Calculated properties

Task: estimate the DFT (PBEsol) result for ZrPdSi in Pnma (+3% biaxial strain in the (001) plane).
Answer: E_strained − E_unstrained 27.43 meV/atom and average in-plane stress (σxx + σyy)/2 (tensile > 0) 8.678 GPa